{"formula": "SrTiIrO6", "sg": "P312", "xc": "DFT-r2SCAN", "bulk modulus K [GPa]": 104}